Task: estimate the PET-OMat-S (machine-learned potential) result for orthorhombic HfNb7C2N6 (space group Pmm2) (ε_biax = -3.6% in the (100) plane, all other strains zero).
Answer: strain-induced change in total energy 73.09 meV atom⁻¹ and mean in-plane stress (negative in compression) -31.94 GPa

Task: estimate the LAK result for InSc2AlO6 (space group R3) (+0.5% biaxial strain in the (0001) plane) (remark: doubtful: it includes the strain energy of another functional's geometry).
Answer: strain-induced change in total energy -4.973 meV atom⁻¹

Q: What does PBE+D3(BJ) give for stannite Cu2CdSnSe4 (space group I-42m) ((001) in-plane biaxial strain of -2.4%)?
A: The strain-induced change in total energy is 5.458 meV atom⁻¹ and the mean in-plane stress (negative in compression) is -1.495 GPa.

Task: estimate the optB88-vdW result for zinc-blende SiGe (space group F-43m) (+1.6% biaxial strain in the (001) plane, other dimensions held).
Answer: strain-induced change in total energy 5.797 meV atom⁻¹ and mean in-plane stress (negative in compression) 2.522 GPa

Task: estimate the GGA-PBEsol result for tetragonal W3MoO12 (space group P4/mmm) ((001) in-plane biaxial strain of +0.5%).
Answer: strain-induced change in total energy 1.117 meV atom⁻¹ and mean in-plane stress (negative in compression) 3.284 GPa

Q: What does GGA-PBEsol give for a sheet of Ga4SeS3 (+1.6% uniaxial strain in its plane, at right angles to a shortest lattice vector)?
A: The strain-induced change in total energy is 1.500 meV atom⁻¹ and the uniaxial stress (tension positive) is 1.179 N/m.

Task: estimate the GGA-PBEsol result for LuScSi2O7 (space group C2) (+5.4% shear strain between [010] and [001]).
Answer: strain-induced change in total energy 7.921 meV atom⁻¹, τ 3.927 GPa and orientationally averaged effective hole mass (harmonic average) 2.463 m_0

Q: What does PET-OMat-S (machine-learned potential) give for tetragonal Fe3Co2Ni (space group P4/mmm) ((001) in-plane biaxial strain of +3%)?
A: The strain-induced change in total energy is 9.579 meV atom⁻¹ and the mean in-plane stress (negative in compression) is 5.272 GPa.

Q: What does GGA-PBE give for rhombohedral LiPF6 (space group R-3) ((0001) in-plane biaxial strain of +3%)?
A: The strain-induced change in total energy is 1.295 meV atom⁻¹ and the mean in-plane stress (negative in compression) is 0.772 GPa.

Q: What does PET-MAD-S 1.6 (machine-learned potential) give for cubic Hf3N4 (space group I-43d) ((111) in-plane biaxial strain of +2%)?
A: The strain-induced change in total energy is 6.344 meV atom⁻¹ and the mean in-plane stress (negative in compression) is 4.138 GPa.

Q: What does GGA-PBEsol give for rhombohedral SnPbSe2 (space group R-3m) (ε_biax = -3.6% in the (10-10) plane, all other strains zero)?
A: The strain-induced change in total energy is 31.74 meV atom⁻¹ and the mean in-plane stress (negative in compression) is -5.577 GPa.

Task: estimate the GGA-PBE result for Sc5Al3N8 (space group Pm) (-2.4% biaxial strain in the (001) plane).
Answer: strain-induced change in total energy 20.48 meV atom⁻¹ and mean in-plane stress (negative in compression) -13.46 GPa